First-principles data

Calculations on the homogeneous gas-phase protolytic reaction between RuOF$_{4}$ and HI producing RuOF$_{3}$I and HF with ωB97M-V//ωB97X-D3(BJ) (remark: this method missed its lab check on transition metals' reaction enthalpies) yield a ΔH$_{r}$(T = 298 K) of -71.9 kJ mol⁻¹, a reaction Gibbs free energy (T = 100 °C, p = 1 bar) of -75.2 kJ mol⁻¹, a reaction Gibbs free energy (T = 200 °C, p = 1 bar) of -76.0 kJ mol⁻¹, a reaction Gibbs free energy (T = 300 °C, p = 1 bar) of -76.9 kJ mol⁻¹ and a reaction Gibbs free energy (T = 400 °C, p = 1 bar) of -77.9 kJ mol⁻¹. With DD-r2SCAN + one-dimensional multiphonon theory with HSE06 coupling, we obtain for cobalt at the titanium position (Co$_{Ti}$) in rutile TiO$_{2}$ (space group P4$_{2}$/mnm) (total magnetic moment 3 μB for q = +2 and 2 μB for q = +1) (remark: the same atoms are lower as another defect; one charge is never the lowest (negative U); the carrier changes its orbital on the way; depends on the cell's size; the host also self-traps holes; from an extrapolated curve; such values missed their lab check badly, and real capture can be far faster) a direct multiphonon hole capture cross-section at 300 K, charge state +1 of 3e-15 cm². Calculations on the F-43m ZnTe host with arsenic incorporated at 1.56% of the tellurium lattice positions (2.8×10²⁰ cm⁻³) (periodically repeated neutral impurity, at the pure host's r2SCAN+rVV10 lattice constants, SOC not included) with TASK on r2SCAN geometries (remark: not checked against measurements) yield an rms hole–defect scattering matrix element of the dopant multiplied by supercell volume Ω, for q = 0.45 Å⁻¹ at 0.14 eV from the valence band maximum of 31 eV Å³. Calculations on an H atom (neighbours Ga at 1.56 Å (which has 4 O); nearest O at 2.58 and 2.62 Å) at interstitial H (charge -1; as H on metal; nearest metals Ga at 1.6 Å, Zn at 2.7 Å, Ga at 3.1 Å, Ga at 3.2 Å and Zn at 3.3 Å) in amorphous InGaZnO_x (In/Ga/Zn molar ratio 1/4/1) with r²SCAN (remark: such values missed their lab check, which had only other elements; a learned potential made the glass; usually not the lowest form at this charge) yield a ²H QCC (C_Q) of 0.074 MHz and an electric-field-gradient (EFG) asymmetry η of 0.03. Calculations on manganese in an interstitial position (Mn$_{i}$) in zinc-blende SiGe (an ordered alloy, charge +1, spin 2, about C3v symmetry, nucleus: Si with 4 Ge at 2.39 to 2.46 Å and 1 Mn at 2.52 Å, 2.52 Å from the atom with the most spin, mean of 3 alike) with PBEsol on HSE06 geometries yield a net spin within the atom's Voronoi cell of 0.060 electrons. With HSE06 on r2SCAN+rVV10 geometries, we obtain for a Pbcn-phase HfO$_{2}$ supercell with substitutional doping of 3.12 Sc per 100 cations and 1.56 H per 100 anions (zero external stress, random alloy modelled by one Hf$_{31}$ScO$_{63}$H SQS) (remark: not checked against measurements) a ΔE relative to the polar Pca2_1 phase of 4.3 meV per formula unit. With rev-vdW-DF2, we obtain for the bond-breaking step that turns adsorbed CHCHCHCHCH into adsorbed CHCHCCHCH plus hydrogen adatom on Co/Si-terminated CoSi$_{2}$(110) (remark: not checked against measurements) a surface reaction energy ΔE, each adsorbate in its own cell of -0.68 eV. Calculations on Bi in fcc Cu at the Σ = 11 symmetric tilt boundary, GB plane (332), rotation axis [1$\bar{1}$0] (area per solute atom of 1.20 nm²) with r²SCAN (remark: not checked against measurements) yield a free-surface segregation energy, ΔE$_{seg}$^FS, relative to substitutional solute in bulk Cu, with the solute where cleavage leaves it (negative = segregation favored) of -2.66 eV. Calculations on chromium at the hafnium position (Cr$_{Hf}$) in HfZrO$_{4}$ (space group Pc) (total magnetic moment 2 μB for q = 0 and 3 μB for q = -1) with HISS yield a mass-weighted atomic displacement between the relaxed 0 and -1 charge states of 2.52 amu^½ Å and a largest atom displacement on changing charge state, 0/-1 of 0.25 Å. Calculations on the aqueous equilibrium [WO4]²⁻ + C3H6O3 ⇌ [WO3(C3H4O3)]²⁻ + H2O (ligand, in any protonation state: L-lactate) with DLPNO-CCSD(T)/CBS//B3LYP-D4 plus ωB97M-V/SMD solvation with no outer waters (remark: not checked against measurements, and ωB97M-V/SMD's mean absolute error on binding constants is 9.3 log units) yield a log_10 K (25 °C) of 7.6. With HSE, we obtain for an O atom (bonded to 2 Si at 1.63 to 1.64 Å with an angle of 125°; 2.5 Å from the defect's centre; 1.1 Å into the amorphous SiO2 from the interface) at interstitial H (charge +1; 1.4 Å into the Si0.75Ge0.25 from the interface) in a stack of SiO$_{2}$/Si$_{0.75}$Ge$_{0.25}$(110) strained to Si (remark: one small model of the interface) an oxygen partial atomic charge (IAO scheme, ground state) of -0.89 e. With BEEF-vdW on rescaled rev-vdW-DF2 geometries, we obtain for H diffusing inward at the Al-terminated γ-TiAl(110) surface (indices of the four-atom cell, the most weakly bound atom of an adsorbed layer of 10.2 H atoms/nm² (7 per cell), with the others left on the surface, from its most stable site up to 2.15 Å deep to that 2.15 to 5 Å deep) (remark: not checked against measurements) an overall activation energy (no ZPE) of 0.44 eV. Calculations on an O atom (bonded to 2 In and 2 Zn; 2.98 Å from the defect) at interstitial H (charge -1; as H on metal; nearest metals Zn at 1.7 Å, In at 1.9 Å, Zn at 2.6 Å, In at 3.2 Å and In at 3.3 Å) in amorphous InGaZnO_x (In/Ga/Zn molar ratio 5/1/3) with HSE06 on r2SCAN geometries (remark: such values missed their lab check; a learned potential made the glass; usually not the lowest form at this charge; includes a lasting rearrangement of the glass) yield a NQCC C_Q for ¹⁷O of -2.35 MHz. Calculations on the reaction N2O* → NO* + N* on Ru(0001) precovered with 3.1 Me-amd per nm² (1.59 nm² cell, Me-amd: N,N'-dimethylacetamidinate) with harmonic transition-state theory on r2SCAN+rVV10//rev-vdW-DF2 (remark: the same calculation in rev-vdW-DF2 missed its lab check on clean surfaces' barriers) yield a log10 of the rate constant of the forward reaction in s⁻¹ at 200 °C of 10.2, a log10 of the rate constant of the forward reaction in s⁻¹ at 300 °C of 10.7, a log10 of the rate constant of the forward reaction in s⁻¹ at 400 °C of 11.1 and a log10 of the reactive uptake coefficient at 300 °C, excluding site blocking by the layer of 0.0. Calculations on the gas-phase ligand exchange TaH3Cp2 + Al(CH3)3 → TaH3(CH3)Cp + Al(CH3)2Cp with transition-state theory with Eckart tunneling on PBE0-D3(BJ)//ωB97X-D3(BJ) (remark: not checked against measurements) yield a decadic logarithm of the reaction rate constant in cm³ per molecule per second at 100 °C in the high-pressure limit of -37.2, a decadic logarithm of the reaction rate constant in cm³ per molecule per second at 200 °C in the high-pressure limit of -32.6, a decadic logarithm of the reaction rate constant in cm³ per molecule per second at 300 °C in the high-pressure limit of -29.6 and a decadic logarithm of the reaction rate constant in cm³ per molecule per second at 400 °C in the high-pressure limit of -27.5. Calculations on an ordered monolayer of the phosphonic acid C6H2F5O3P (R-PO(OH)2 → RPO3H* + H*, R = pentafluorophenyl, H* on a surface anion) on uncoated rutile-phase SnO$_{2}$(110) (grafting density 2.33 molecules/nm², 1 per simulation cell) with rev-vdW-DF2 (remark: this kind of calculation missed its lab check; sensitive to the slab's thickness; protons moved, so the layer isn't quite the equation's product) yield a z$_{max}$(molecules) − z$_{max}$(uncoated surface), excluding H atoms of 6.0 Å.